Simulation summary

crystal; symmetry; system; theory; remark; result
Ce(CO3)(OH)2; #4; -; r2SCAN+rVV10; -; "modulus of elasticity in shear 37 GPa; elastic modulus 95 GPa"
SiTeS; P21/c; -; r2SCAN+D4; -; magnetic moment 0.00 μ_B/atom
RbMnZnAs2; P42/mmc; -; r²SCAN; -; K_0 31 GPa
AcRuSi; #129; -; r²SCAN; the magnetic order is undecided; magnetic moment 0.03 μ_B/atom
Al23GdGe6O48; #6; -; r²SCAN; the magnetic order is undecided; "maximum magnetic moment on an individual atom 6.79 μB; magnetization 0.10 T; ferromagnetic stabilization energy relative to the lowest competing magnetic order 0.0 meV per magnetic atom"
Ba6Pt5Te11; C2/m; (001) surface; r²SCAN; -; γ_surf 0.11 J m⁻²
Be12CN6O; #148; (10-11)-oriented surface; r²SCAN; -; γ_surf 1.18 J m⁻²
CuGaO6Sc2Zn; #12; -; r²SCAN; -; magnetic moment 0.00 μ_B/atom
LaPaTiN3; Imm2; -; r²SCAN; the magnetic order is undecided; "maximum magnetic moment on an individual atom 0.20 μB; magnetization 0.07 T; magnitude of the spin polarisation of the Fermi-level density of states 20 %; ferromagnetic stabilization energy relative to the lowest competing magnetic order 2 meV per magnetic atom"
CoTeSe; P213; -; r²SCAN; -; K_0 75 GPa
Ba24F23LiN8; #8; -; r2SCANh; -; mass density 4.98 g/cc
Hg9S11Sr3Te; #5; -; r2SCAN+rVV10; -; formation enthalpy -0.78 eV per atom
AlBe2CuS4; #82; -; HSE06; -; theoretical minimum direct band gap 3.45 eV
tantalum disulphide; #40; -; r2SCAN+rVV10; -; "barrier height for layer gliding 0.26 meV Å⁻²; sliding energy barrier (higher value if there are two interlayer gaps) 0.26 meV Å⁻²"
AgCdCsS2; #66; -; r2SCAN+rVV10; -; "modulus of elasticity in shear 12 GPa; elastic modulus 30 GPa"
Cu2MgSe3SiTe; #8; -; HSE06; -; theoretical minimum direct band gap 1.79 eV